Calculated properties

Within HSE06 hybrid DFT, Li_Be in Cd3BeS4 in I-42m (remark: further charges may be stable) is found to have a (-1/+1) level relative to the valence band maximum of 0.43 eV and a (-1/+1) level's depth below the conduction band minimum of 2.28 eV.
Al on Zr's site next to Hf on Zr's site in monoclinic ZrO2 in P21/c was studied in PBE0 (remark: the host may rearrange around Al_Zr–Hf_Zr(+1)), where its (0/+1) level relative to the valence band maximum equals 0.92 eV.
Within HSE06 hybrid DFT, Ni_Zn in melilite-type Ba2ZnGe2O7 is found to have a (0/+1) level relative to the valence band maximum of 1.61 eV and a (0/+1) level's depth below the conduction band minimum of 3.43 eV.
A vacancy of Ca next to a vacancy of Ca in CaF2 in Fm-3m was studied in r2SCAN meta-GGA (remark: the host may rearrange around v_Ca–v_Ca(-2); v_Ca–v_Ca(-3) may not be converged), where its (-3/-2) level relative to the valence band maximum equals 2.24 eV.
Sr_Ag in ordered AgIn0.5Ga0.5O2 in P-3m1 was studied in HSE06 hybrid DFT, where its (0/+1) level relative to the valence band maximum equals 1.70 eV and its (0/+1) level's depth below the conduction band minimum equals 0.05 eV.
Within r²SCAN+rVV10 with HSE06 band edges, In vacancy in Ba3In2P4 in C2/c (remark: further charges may be stable) is found to have a (+1/+3) level relative to the valence band maximum of 0.24 eV, a (+1/+3) level's depth below the conduction band minimum of 1.58 eV, a (-1/+1) level relative to the valence band maximum of 0.75 eV, a (-1/+1) level's depth below the conduction band minimum of 1.07 eV, a (-3/-1) level relative to the valence band maximum of 1.03 eV and a (-3/-1) level's depth below the conduction band minimum of 0.79 eV.
Within HSE06 hybrid DFT, Be_B in NaPbB5O9 in P21/c (site multiplicity 4, Wyckoff letter e, coordinates 0.33 0.11 0.73) is found to have a (0/+1) level relative to the valence band maximum of 0.64 eV, a (0/+1) level's depth below the conduction band minimum of 5.30 eV, a (-1/0) level relative to the valence band maximum of 0.97 eV and a (-1/0) level's depth below the conduction band minimum of 4.98 eV.
Al on Mg's site in BaSr2MgSi2O8 in P-3m1 was studied in r²SCAN with HSE06 band edges (remark: further charges may be stable), where its (-1/+1) level relative to the valence band maximum equals 6.52 eV and its (-1/+1) level's depth below the conduction band minimum equals 0.14 eV.
La_Zr-Ta_Hf in ordered Hf0.5Zr0.5O2 in Pc (compositionally ordered alloy) was studied in HSE06 hybrid DFT (remark: the host may rearrange around La_Zr–Ta_Hf(+2)), where its (+1/+2) level relative to the valence band maximum equals 0.42 eV and its (+1/+2) level's depth below the conduction band minimum equals 5.16 eV.
V_O in Lu3Al5O12 garnet was studied in HSE06 hybrid DFT (remark: further charges may be stable), where its (+1/+2) level relative to the valence band maximum equals 3.50 eV, its (+1/+2) level's depth below the conduction band minimum equals 3.14 eV, its (0/+1) level relative to the valence band maximum equals 3.82 eV and its (0/+1) level's depth below the conduction band minimum equals 2.81 eV.
Within HSE06 hybrid DFT, interstitial H in InAlN2 in Pmc21 is found to have a (0/+1) level relative to the valence band maximum of 2.48 eV and a (0/+1) level's depth below the conduction band minimum of 0.03 eV.
O_N-H_i in AlN was studied in PBE0 (remark: at or just beyond a band edge in HSE06), where its (-2/0) level relative to the valence band maximum equals 6.03 eV and its (-2/0) level's depth below the conduction band minimum equals 0.29 eV.
Within DD-RSH-CAM, F_Te in SnTe in Pnma is found to have a (0/+1) level relative to the valence band maximum of 0.35 eV and a (0/+1) level's depth below the conduction band minimum of 0.00 eV.
Si_V in V2O5 in Cc (4a (0, 0.13, 0)) was studied in r²SCAN with HSE06 band edges, where its (-1/0) level relative to the valence band maximum equals 0.73 eV and its (-1/0) level's depth below the conduction band minimum equals 2.24 eV.
Mg_In in In2Se2S in I41md was studied in r²SCAN+rVV10 with HSE06 band edges (remark: further charges may be stable), where its (-1/0) level relative to the valence band maximum equals 0.74 eV and its (-1/0) level's depth below the conduction band minimum equals 1.61 eV.
Within DD-RSH-CAM, V_Zn in ordered Mg0.5Hg0.25Zn0.25Se in I-42m is found to have a (0/+2) level relative to the valence band maximum of 0.98 eV, a (0/+2) level's depth below the conduction band minimum of 1.78 eV, a (-2/0) level relative to the valence band maximum of 1.48 eV and a (-2/0) level's depth below the conduction band minimum of 1.28 eV.
Ni_Zn in ZnBeSi2N4 in I-4 was studied in r²SCAN with HSE06 band edges, where its (0/+1) level relative to the valence band maximum equals 1.60 eV, its (0/+1) level's depth below the conduction band minimum equals 3.18 eV, its (-1/0) level relative to the valence band maximum equals 3.64 eV and its (-1/0) level's depth below the conduction band minimum equals 1.14 eV.
Within HSE06 hybrid DFT, O_N in β-NaFeO2-type ZnGeN2 (4a (0.1, 0.14, 0.39)) is found to have a (0/+1) level relative to the valence band maximum of 3.22 eV and a (0/+1) level's depth below the conduction band minimum of 0.03 eV.
Mg_La in LaZn3As3 in Pnma was studied in r²SCAN with HSE06 band edges, where its (-1/0) level relative to the valence band maximum equals 0.01 eV and its (-1/0) level's depth below the conduction band minimum equals 0.44 eV.
Within HSE06 hybrid DFT, In_Cu in Cu3In2GaSe6 in C2 (Wyckoff position 2b at (0, 0.25, 0.5)) (remark: further charges may be stable) is found to have a (+1/+2) level relative to the valence band maximum of 0.92 eV, a (+1/+2) level's depth below the conduction band minimum of 0.03 eV, a (0/+1) level relative to the valence band maximum of 0.95 eV and a (0/+1) level's depth below the conduction band minimum of 0.00 eV.
Within r²SCAN with HSE06 band edges, Mo_V in Zn4V2O9 in P21 (2a (0.04, 0.7, 0.56)) (remark: further charges may be stable) is found to have a (0/+1) level relative to the valence band maximum of 3.09 eV and a (0/+1) level's depth below the conduction band minimum of 0.90 eV.
N_O in orthorhombic As2O5 (4a (0.21, 0.22, 0.25)) was studied in r²SCAN with HSE06 band edges, where its (0/+1) level relative to the valence band maximum equals 0.22 eV, its (0/+1) level's depth below the conduction band minimum equals 3.54 eV, its (-1/0) level relative to the valence band maximum equals 2.41 eV and its (-1/0) level's depth below the conduction band minimum equals 1.36 eV.
Mg_Y in K-phase YSiO2N in C2/c (site multiplicity 4, Wyckoff letter e, coordinates 0 0.01 0.25) was studied in r²SCAN with HSE06 band edges (remark: further charges may be stable; By its imaginary polar vibration the perfect crystal would distort at 0 K, and these numbers are for the undistorted form), where its (-1/0) level relative to the valence band maximum equals 1.53 eV and its (-1/0) level's depth below the conduction band minimum equals 4.24 eV.
Within DD-RSH-CAM, N_Sn in Ba3Sn2 in P43212 is found to have a (-1/+1) level relative to the valence band maximum of 0.52 eV and a (-1/+1) level's depth below the conduction band minimum of 0.14 eV.
H_i in TiSnO4 in Cm was studied in HSE06 hybrid DFT (remark: further charges may be stable), where its (0/+1) level relative to the valence band maximum equals 3.14 eV and its (0/+1) level's depth below the conduction band minimum equals 0.53 eV.
N_O-Cu_i in alpha-Al2O3 in R-3c was studied in PBE0 (remark: the host may rearrange around N_O–Cu_i(-2)), where its (-2/0) level relative to the valence band maximum equals 8.01 eV.
Si_N in γ-Sn3N4 was studied in HSE06 hybrid DFT (remark: further charges may be stable), where its (+2/+3) level relative to the valence band maximum equals 1.57 eV, its (+2/+3) level's depth below the conduction band minimum equals 0.07 eV, its (+1/+2) level relative to the valence band maximum equals 1.60 eV, its (+1/+2) level's depth below the conduction band minimum equals 0.03 eV, its (0/+1) level relative to the valence band maximum equals 1.64 eV and its (0/+1) level's depth below the conduction band minimum equals 0.00 eV.
S_Zn in Cd2ZnS3 in Imm2 was studied in DD-RSH-CAM, where its (-1/0) level relative to the valence band maximum equals 2.20 eV, its (-1/0) level's depth below the conduction band minimum equals 0.76 eV, its (-2/-1) level relative to the valence band maximum equals 2.43 eV and its (-2/-1) level's depth below the conduction band minimum equals 0.53 eV.
Within HSE06 hybrid DFT, S vacancy in CaCuSF in P4/nmm is found to have a (-2/-1) level relative to the valence band maximum of 2.83 eV and a (-2/-1) level's depth below the conduction band minimum of 0.06 eV.
B on Ge's site next to a vacancy of Ge in diamond-cubic Ge in Fd-3m was studied in r2SCAN meta-GGA, where its (-2/-1) level relative to the valence band maximum equals 0.27 eV and its (-3/-2) level relative to the valence band maximum equals 0.48 eV.
Sn_Bi in YBiSe3 in P21/m was studied in r²SCAN+rVV10 with HSE06 band edges, where its (-1/0) level relative to the valence band maximum equals 0.91 eV and its (-1/0) level's depth below the conduction band minimum equals 1.00 eV.
Within HSE06 hybrid DFT, interstitial Pt in Rb2PtCl6 in Fm-3m is found to have a (+1/+2) level relative to the valence band maximum of 1.70 eV, a (+1/+2) level's depth below the conduction band minimum of 1.45 eV, a (0/+1) level relative to the valence band maximum of 2.37 eV, a (0/+1) level's depth below the conduction band minimum of 0.79 eV, a (-1/0) level relative to the valence band maximum of 2.62 eV and a (-1/0) level's depth below the conduction band minimum of 0.53 eV.